## tetragonal Ba4Sb2O(001)/tetragonal AlInP2(100) [zincblende (110)] junction
r²SCAN+rVV10 results
work of separation: 0.57 J/m2
shortest interatomic distance across the interface: 2.98 Å
interface dipole potential step ΔV: -1.50 eV

## P-3m1 PtSe2(0001) on P-3m1 SrMg2As2(0001)
r²SCAN+rVV10 results
remark: this method failed a lab check: work of separation
work of separation: 0.54 J/m2

## cubic Si(111)/cubic BaF2(111) junction
r²SCAN+rVV10 results
work of separation: 1.06 J/m2
shortest interatomic distance across the interface: 1.74 Å
interface dipole potential step ΔV: 2.55 eV

## Cmcm ZrSi2(010) on Immm Nb3B4(001)
r²SCAN+rVV10 results
work of separation: 4.46 J/m2
shortest interatomic distance across the interface: 2.59 Å
contact potential difference Φ(ZrSi2) − Φ(Nb3B4): 1.30 eV